Computed values

According to hybrid DFT (HSE06), a Ti_Ga-Al_Ga pair in beta-gallium sesquioxide has a binding energy (positive if they attract) (Al_Ga(0) + Ti_Ga(+1) → Al_Ga–Ti_Ga(+1)) of 0.01 eV and a binding energy (positive if they attract) (Al_Ga(0) + Ti_Ga(0) → Al_Ga–Ti_Ga(0)) of 0.03 eV.

At the PBE0 level, a Sn_Zn-In_Zn pair in wurtzite zinc monoxide (#186) shows a binding energy (positive if they attract) (In_Zn(+1) + Sn_Zn(+2) → In_Zn–Sn_Zn(+3)) of -0.88 eV and a binding energy (positive if they attract) (In_Zn(+1) + Sn_Zn(+1) → In_Zn–Sn_Zn(+2)) of -0.49 eV.

At the hybrid DFT (HSE06) level, a Sr_Hf-N_O pair in baddeleyite-type hafnium(IV) oxide (remark: N_O–Sr_Hf(0) has rearranged away from the named sites; the host may rearrange around N_O–Sr_Hf(0)) shows a binding energy (positive if they attract) (N_O(+2) + Sr_Hf(-2) → N_O–Sr_Hf(0)) of 1.59 eV.

At the DFT (r2SCAN) level, a Coᵢ-Al_Si pair in c-elemental silicon shows a binding energy (positive if they attract) (Al_Si(-1) + Co_i(+1) → Al_Si–Co_i(0)) of 0.66 eV.

According to hybrid DFT (HSE06), a Mg_Si-B_Si pair in α-quartz silicon(IV) oxide (remark: the host may rearrange around B_Si–Mg_Si(+2); the host may rearrange around Mg_Si(+1); a lower state of Mg_Si(+1) may be missing) has a binding energy (positive if they attract) (Fermi level at the valence band's top) of 1.72 eV.

According to DFT (r2SCAN), a Hᵢ-Si_Al pair in α-aluminum(III) oxide (#167) has a binding energy (positive if they attract) (Si_Al(+1) + H_i(+1) → Si_Al–H_i(+2)) of -0.38 eV, a binding energy (positive if they attract) (Si_Al(+1) + H_i(-1) → Si_Al–H_i(0)) of 0.59 eV and a binding energy (positive if they attract) (Si_Al(0) + H_i(-1) → Si_Al–H_i(-1)) of 1.76 eV.

At the DFT (r2SCAN) level, a Va_N-Mg_Ga pair in hexagonal gallium mononitride shows a binding energy (positive if they attract) (Mg_Ga(-1) + v_N(+3) → Mg_Ga–v_N(+2)) of 1.54 eV and a binding energy (positive if they attract) (Mg_Ga(-1) + v_N(+1) → Mg_Ga–v_N(0)) of 0.83 eV.

At the hybrid DFT (HSE06) level, Ti on In's site next to Zn on In's site in bixbyite In2O3 (Ia-3) (remark: the host may rearrange around Ti_In–Zn_In(+2); the host may rearrange around Zn_In(+1)) shows a binding energy (positive if they attract) (Fermi level at the host's own trapped hole's level) of -0.10 eV.